{"formula": "monoclinic Cu2SiS3", "sg": "Cc", "case": "+1.5% (001) biaxial strain", "xc": "PET-OMat-S+D3(BJ) (machine-learned potential)", "volume [Å³/atom]": 17.4}
{"formula": "V-Au-Al compound V2AuAl", "sg": "I4/mmm", "xc": "GGA-PBEsol", "remark": "without LO-TO splitting", "maximum zone-center phonon frequency (no LO-TO splitting) [cm-1]": 338}
{"formula": "Sr2HfSbO6", "sg": "P21/c", "xc": "MS1", "near-Fermi-level density of states (DOS, window half-width ≈ 0.4 eV) [states/eV per atom]": 0.192}
{"formula": "manganese silver indium telluride (MnAgIn2Te4)", "sg": "I-42m", "xc": "GAM", "ΔH_f [eV/atom]": -0.23}
{"formula": "Mg3Zn3S2Se4", "sg": "P3m1", "xc": "GGA-PBEsol", "ΔH_f [eV/atom]": -1.00}
{"formula": "Al8N4AsP3", "sg": "Cm", "case": "+1.5% uniaxial strain along [010]", "xc": "HSE", "cell parameter a [Å]": 11.06, "cell length b [Å]": 6.967, "lattice constant c [Å]": 8.295, "ρ [g/cm3]": 3.063, "mean distance to the closest neighbouring atom [Å]": 2.020, "minimum first-shell distance around N [Å]": 1.903}
{"formula": "Ti2Pt2InSb", "sg": "I-42d", "case": "-1.2% biaxial strain in the (001) plane", "xc": "MACE-MPA-0 (machine-learned potential)", "strain energy [meV/atom]": 3.134, "mean biaxial stress (tension positive) [GPa]": -2.085}
{"formula": "TiSnS2Se2", "sg": "C2/m", "xc": "r²SCAN+rVV10", "compression modulus [GPa]": 35}